Computed values

When the bimolecular gas-phase exchange MoF₆ + AlH₃ → MoHF₅ + AlH₂F is calculated with ωB97X-D3(BJ), the reaction entropy at 298 K and 1 bar is 36.1 J/(mol K) and the zero-point contribution to the reaction enthalpy is 8.5 kJ/mol.
When the bimolecular gas-phase insertion step SiH₂ + WOF₄ → WO(SiH₂F)F₃ is calculated with ωB97X-D3(BJ), the reaction entropy at 298 K and 1 bar is -133.7 J/(mol K) and the zero-point contribution to the reaction enthalpy is 16.1 kJ/mol.
When the gas-phase reaction H2O + Si(OCH3)(OSiH3)3 → CH3OH + Si(OH)(OSiH3)3 (second reactant: a molecular model of a methoxy group; surface modeled: silica) is calculated with ωB97X-D3(BJ), the reaction entropy at 298 K and 1 bar is 16.0 J/(mol K) and the zero-point contribution to the reaction enthalpy is 3.8 kJ/mol.
When the gas-phase reaction SiCl3(CH2CH2CH3) + Si(OOH)(OSiH3)3 → Si(OSiH3)3(OOSiCl2(CH2CH2CH3)) + HCl (second reactant: a molecular model of a hydroperoxide; surface modeled: silica) is calculated with ωB97X-D3(BJ), the reaction entropy at 298 K and 1 bar is -56.1 J/(mol K) and the zero-point contribution to the reaction enthalpy is -11.0 kJ/mol.
When the protonolysis reaction NbF₅ + (CH₃)₂NNH₂ → Nb(CH₃N(CH₃)NH)F₄ + HF in the gas phase is calculated with ωB97X-D3(BJ), the reaction entropy at 298 K and 1 bar is -22.5 J/(mol K) and the zero-point contribution to the reaction enthalpy is -8.7 kJ/mol.
We ran ωB97X-D3(BJ) on the gas-phase reaction Al(CH3)3 + Si(OH)2(OSiH3)2 → Al(OSi(OH)(OSiH3)2)(CH3)2 + CH4 (second reactant: a molecular model of a geminal silanol; surface modeled: silica) (remark: the new group bends back onto the metal, which a surface may not allow) and found that its reaction entropy at 298 K and 1 bar is -65.1 J/(mol K) and its zero-point contribution to the reaction enthalpy is 5.8 kJ/mol.
We ran ωB97X-D3(BJ) on the bimolecular gas-phase exchange MoO₂F₂ + BH₃ → MoH(O)₂F + BH₂F and found that its reaction entropy at 298 K and 1 bar is 21.4 J/(mol K) and its zero-point contribution to the reaction enthalpy is 2.6 kJ/mol.
When the gas-phase reaction MoO2Cl2 + C6H5OH → MoO2(OC6H5)Cl + HCl (second reactant: a molecular model of a phenolic hydroxyl; surface modeled: an oxidised carbon mask, or a resist) is calculated with ωB97X-D3(BJ), the reaction entropy at 298 K and 1 bar is -19.6 J/(mol K) and the zero-point contribution to the reaction enthalpy is -12.1 kJ/mol.
When the gas-phase reaction Hf(CH3O)(MeCp)2(CH3) + HOSiH2OSiH2OH → Hf(OSiH2OSiH2OH)(CH3O)(MeCp)2 + CH4 (second reactant: a molecular model of a pair of neighbouring silanols; surface modeled: silica) is calculated with ωB97X-D3(BJ), the reaction entropy at 298 K and 1 bar is -72.5 J/(mol K) and the zero-point contribution to the reaction enthalpy is 3.5 kJ/mol.
When the reaction of SiCl(CH₃)₃ with Si₂H₆ to form CH₃SiCl(CH₃)SiH₃ and SiH₃CH₃ in the gas phase is calculated with ωB97X-D3(BJ), the reaction entropy at 298 K and 1 bar is 14.2 J/(mol K) and the zero-point contribution to the reaction enthalpy is 0.9 kJ/mol.
When the bimolecular gas-phase exchange SiH₂Cl₂ + Al(C₂H₅)₃ → SiHCl₂CH₂CH₃ + AlH(C₂H₅)₂ is calculated with ωB97X-D3(BJ), the reaction entropy at 298 K and 1 bar is 6.9 J/(mol K) and the zero-point contribution to the reaction enthalpy is -0.4 kJ/mol.
We ran ωB97X-D3(BJ) on the bimolecular gas-phase exchange SiH₂Cl₂ + Zn(C₂H₅)₂ → SiHCl₂CH₂CH₃ + ZnH(C₂H₅) and found that its reaction entropy at 298 K and 1 bar is -8.5 J/(mol K) and its zero-point contribution to the reaction enthalpy is -1.2 kJ/mol.
When the gas-phase protolysis Rh(CH2CHCH2)3 + N2H4 → Rh(CH2CHCH2)2(NH2NH) + CH3CHCH2 is calculated with ωB97X-D3(BJ), the reaction entropy at 298 K and 1 bar is 13.7 J/(mol K) and the zero-point contribution to the reaction enthalpy is -2.7 kJ/mol.
When the gas-phase ligand exchange Rh(acac)(cod) + AlH3 → RhH(cod) + AlH2(acac) (acac: acetylacetonate, cod: 1,5-cyclooctadiene) is calculated with ωB97X-D3(BJ), the reaction entropy at 298 K and 1 bar is 35.7 J/(mol K) and the zero-point contribution to the reaction enthalpy is 6.7 kJ/mol.
We ran ωB97X-D3(BJ) on the gas-phase reaction Hf(N(CH3)2)3Cp + SiH3NHSiH3 → Hf(N(SiH3)2)(N(CH3)2)2Cp + HN(CH3)2 (second reactant: a molecular model of an imide bridge; surface modeled: silicon nitride) and found that its reaction entropy at 298 K and 1 bar is -32.2 J/(mol K) and its zero-point contribution to the reaction enthalpy is 7.8 kJ/mol.
When the gas-phase reaction Hf(N(CH3)2)3Cp + cyclo[NHSiH2NHSiH2] → Hf(cyclo[NSiH2NHSiH2])(N(CH3)2)3 + CpH (second reactant: a molecular model of a silazane ring of two Si; surface modeled: silicon nitride) is calculated with ωB97X-D3(BJ) (remark: a structure keeps a stray imaginary mode), the reaction entropy at 298 K and 1 bar is 29.1 J/(mol K) and the zero-point contribution to the reaction enthalpy is -4.4 kJ/mol.